Simulation summary

compound & symmetry & theory & result \\
\hline
Be4P2O5F8 & C2 & DFT-PBE & density 1.27 g/cm³; energy above competing phases 4 meV/atom; cohesive energy 5.26 eV/atom \\
Pd$_{6}$In$_{2}$B & No. 189 & DFT-r2SCAN & density 10.70 g/cm³; cohesive energy 4.35 eV/atom; states at Fermi level 0.40 per eV per atom \\
Rb$_{2}$AgCuBr$_{6}$ & No. 139 & r²SCAN+rVV10 & density 4.79 g/cm³; energy above competing phases -2 meV/atom; cohesive energy 2.84 eV/atom; states at Fermi level 0.23 per eV per atom \\
LiTbGa6 & Fm-3m & DFT-r2SCAN & density 6.64 g/cm³; energy above competing phases 132 meV/atom; states at Fermi level 0.35 per eV per atom \\
SrHgSn & No. 186 & DFT-PBE & density 7.53 g/cm³; energy above competing phases -43 meV/atom; cohesive energy 2.21 eV/atom; states at Fermi level 0.16 per eV per atom \\
RuRh$_{3}$B$_{4}$ & No. 187 & DFT-r2SCAN & density 9.28 g/cm³; energy above competing phases 24 meV/atom; cohesive energy 6.31 eV/atom; states at Fermi level 0.18 per eV per atom \\
Sc3OsAl5 & P-62m & DFT-r2SCAN & density 4.66 g/cm³; energy above competing phases 96 meV/atom; cohesive energy 4.77 eV/atom; states at Fermi level 0.43 per eV per atom \\
Ti$_{8}$O$_{11}$ & No. 12 & r²SCAN+U & density 4.38 g/cm³ \\
AgBI$_{4}$ & No. 112 & r²SCAN+rVV10 & density 4.79 g/cm³; cohesive energy 2.67 eV/atom \\
KNiAlF$_{6}$ & No. 74 & r²SCAN+U & density 3.25 g/cm³; energy above competing phases 6 meV/atom \\
Pd3In & Pm-3m & DFT-r2SCAN & density 11.27 g/cm³; energy above competing phases 30 meV/atom; cohesive energy 4.15 eV/atom; states at Fermi level 0.75 per eV per atom \\
KSbO$_{3}$ & No. 148 & optB86b-vdW & density 4.45 g/cm³ \\